Crystal	Space group	Functional	Result
Zn6Mg2Ba	No. 71	r2SCAN meta-GGA	5d-projected local density of states at the Fermi level per eV per barium atom 1.22; 3d-projected local density of states at the Fermi level per eV per zinc atom 0.006
Pu2RbCs3Br9	No. 12	r2SCAN+U	magnitude of the Pu spin magnetic moment with spin-orbit coupling 5.00 μB; spin contribution to the total magnetic moment with SOC 10.73 μB per formula unit